Formula; Space group; Case; Method; Remark; Result
ScNiP; Pnma; fluorine interstitial (Fᵢ); PBEsol; -; "binding energy of an extra fluorine atom to the host lattice 1.00 eV; relaxation volume Ω_rel of an interstitial fluorine atom 12.7 Å^3; change in total cell magnetisation on addition of one fluorine atom 0.00 μ_B"
Ba₂Y₂O₅; C2/m; nitrogen interstitial (Nᵢ); the study of a defect (r2SCAN, against HSE06's band edges); -; "ΔHf of the defect at EF = E_VBM + Eg/2 in its most favorable growth limit 4.40 eV; midgap interstitial formation energy E_form relative to the elemental phase 3.37 eV"
CuSbS₃; Pnma; -; r2SCAN+rVV10; -; "calculated density 4.20 g cm⁻³; formation energy with respect to competing phases 89 meV per atom; crystal binding energy relative to isolated atoms 3.43 eV per atom; total density of states (TDOS) at EF 0.14 per eV per atom"
Ba₂SeO₅; I4mm; (100) face; HSE06, as a correction to r2SCAN; a learned potential puts a cut that couldn't be used 0.15 J/m² lower; "electron affinity (EA) from the HSE06 hybrid functional 2.75 eV; IP (HSE06, most stable facet) 6.74 eV"